First-principles data

r2SCAN+rVV10 predicts that Pca2₁ ZrO₂ with Y on 6.25% and Ta on 6.25% of the cation sites (ε_biax = +2%, (001) film, one Zr₂₈Y₂Ta₂O₆₄ SQS, monodomain, axes: 1 long, 3 along P (P = 0 in fluorite)) (remark: not checked against measurements) has a stiffness tensor element c11 of 226 GPa, a stiffness tensor element c22 of 349 GPa, a stiffness tensor element c33 of 335 GPa, a stiffness tensor element c23 of 102 GPa, a stiffness tensor element c13 of 61 GPa and a stiffness tensor element c12 of 63 GPa.
r2SCAN+rVV10 gives Al-substituted wurtzite Zn₀.₆₇Mg₀.₃₃O (cation-site fraction 4.17%) with compensating cation vacancies (cation-site fraction 2.08%) (σ = 0, monodomain, single SQS configuration, Zn₂₉Mg₁₆Al₂O₄₈) (remark: not checked against measurements) a stiffness tensor element c11 of 201 GPa, a stiffness tensor element c12 of 117 GPa, a stiffness tensor element c13 of 103 GPa, a stiffness tensor element c33 of 182 GPa and a stiffness tensor element c44 of 42 GPa.
DFT-PBEsol predicts that germanium-doped ZrO₂ in the polar Pca2_1 phase, Ge on 6.25% of cation sites (ε_biax = 0%, (001) film, one Zr₃₀Ge₂O₆₄ SQS, monodomain, axes: 1 long, 3 along P (P = 0 in fluorite)) (remark: not checked against measurements) has a stiffness tensor element c11 of 305 GPa, a stiffness tensor element c22 of 362 GPa, a stiffness tensor element c33 of 369 GPa, a stiffness tensor element c23 of 129 GPa, a stiffness tensor element c13 of 99 GPa and a stiffness tensor element c12 of 120 GPa.
r2SCAN+rVV10 gives Si-substituted wurtzite Al₀.₇₅Sc₀.₂₅N (cation-site fraction 6.25%) with compensating cation vacancies (cation-site fraction 2.08%) ((0001) film, equibiaxial strain +1%, one SQS realization (Al₃₂Sc₁₂Si₃N₄₈), single polarization domain) (remark: not checked against measurements) a stiffness tensor element c11 of 312 GPa, a stiffness tensor element c12 of 135 GPa, a stiffness tensor element c13 of 117 GPa, a stiffness tensor element c33 of 218 GPa and a stiffness tensor element c44 of 107 GPa.
DFT-r2SCAN gives wz-AlN:Mg,Ta with 25% Mg and 12.5% Ta as percentages of all cation sites ((0001) film, equibiaxial strain +1%, one SQS realization (Al₃₀Mg₁₂Ta₆N₄₈), single polarization domain) (remark: not checked against measurements) a stiffness tensor element c11 of 295 GPa, a stiffness tensor element c12 of 117 GPa, a stiffness tensor element c13 of 109 GPa, a stiffness tensor element c33 of 206 GPa and a stiffness tensor element c44 of 100 GPa.
r2SCAN+rVV10 gives wurtzite AlN with Sc on 41.7% of the cation sites ((0001) film at +3% biaxial strain, one quasi-random Al28Sc20N48 cell, single domain) (remark: not checked against measurements) a stiffness tensor element c11 of 283 GPa, a stiffness tensor element c12 of 151 GPa, a stiffness tensor element c13 of 138 GPa, a stiffness tensor element c33 of 106 GPa and a stiffness tensor element c44 of 133 GPa.
DFT-r2SCAN gives cerium-doped HfO₂ in the polar Pca2_1 phase, Ce on 18.8% of cation sites (fully relaxed, one Hf₂₆Ce₆O₆₄ special quasirandom structure (SQS), single-domain, x_1 along the long axis and x_3 along P, with P referenced to fluorite) (remark: not checked against measurements) a stiffness tensor element c11 of 337 GPa, a stiffness tensor element c22 of 392 GPa, a stiffness tensor element c33 of 385 GPa, a stiffness tensor element c23 of 140 GPa, a stiffness tensor element c13 of 113 GPa and a stiffness tensor element c12 of 142 GPa.
DFT-HSE06 gives wurtzite BeO with Mg on 8.33% of the cation sites (stress-free, one quasi-random Be44Mg4O48 cell, single domain) (remark: not checked against measurements) a stiffness tensor element c11 of 411 GPa, a stiffness tensor element c12 of 131 GPa, a stiffness tensor element c13 of 106 GPa, a stiffness tensor element c33 of 417 GPa and a stiffness tensor element c44 of 133 GPa.
DFT-PBEsol gives wurtzite ZnO with Ge on 4.17% of the cation sites and compensating vacancies on 4.17% of the cation sites (stress-free, one quasi-random Zn44Ge2O48 cell, single domain) (remark: not checked against measurements; the gap is narrow, which makes responses unsure) a stiffness tensor element c11 of 175 GPa, a stiffness tensor element c12 of 103 GPa, a stiffness tensor element c13 of 90 GPa, a stiffness tensor element c33 of 187 GPa and a stiffness tensor element c44 of 34 GPa.
DFT-r2SCAN gives wurtzite AlN with Zn on 16.7% of the cation sites and Si on 16.7% of the cation sites ((0001) film at +2% biaxial strain, one quasi-random Al32Zn8Si8N48 cell, single domain) (remark: not checked against measurements) a stiffness tensor element c11 of 346 GPa, a stiffness tensor element c12 of 104 GPa, a stiffness tensor element c13 of 100 GPa, a stiffness tensor element c33 of 337 GPa and a stiffness tensor element c44 of 116 GPa.
DFT (LDA) gives wurtzite GaN with Mg on 25% of the cation sites and Ti on 25% of the cation sites (stress-free, one quasi-random Ga24Mg12Ti12N48 cell, single domain) (remark: not checked against measurements) a stiffness tensor element c11 of 281 GPa, a stiffness tensor element c12 of 136 GPa, a stiffness tensor element c13 of 120 GPa, a stiffness tensor element c33 of 244 GPa and a stiffness tensor element c44 of 74 GPa.
DFT-HSE06 gives wz-AlN:Mg,V with 16.7% Mg and 8.33% V as percentages of all cation sites (σ = 0, monodomain, single SQS configuration, Al₃₆Mg₈V₄N₄₈) (remark: not checked against measurements) a stiffness tensor element c11 of 345 GPa, a stiffness tensor element c12 of 133 GPa, a stiffness tensor element c13 of 111 GPa, a stiffness tensor element c33 of 299 GPa and a stiffness tensor element c44 of 104 GPa.